Calculated properties

compound & case & theory & remark & H-N distance (reacting bond in the second reactant) [Å] & H-N Mayer bond order (reacting bond in the second reactant) \\
\hline
the gas-phase reaction MoCp2 + cyclo[NHSiH2NHSiH2] → MoH(cyclo[NSiH2NHSiH2])Cp2 & second reactant: a molecular model of a silazane ring of two Si; surface modeled: silicon nitride & ωB97X-D3(BJ) & a structure keeps a stray imaginary mode & 1.00 & 0.96 \\